1. Ga3AlP4 (P-43m), Au at the Ga position (Au_Ga), chemically ordered alloy: r²SCAN nearest-neighbor Au-P distance (charge state -1) 2.41 Å, Au off-site displacement, q = -1 0.02 Å, nearest-neighbor Au-P distance (charge state -2) 2.41 Å, Au off-site displacement, q = -2 0.02 Å